DFT results

## Li-site Ta at the (11-20) 180° domain boundary in R3c LiTaO3, Y-wall geometry, charge state +4, defect at (0.25, 0.25, 0.25) in the paraelectric parent's rhombohedral setting, one defect per 81 Å² of wall area
PBEsol on r2SCAN+rVV10 geometries results
remark: not checked against measurements
clean-wall barrier for an equal wall area: 0.105 eV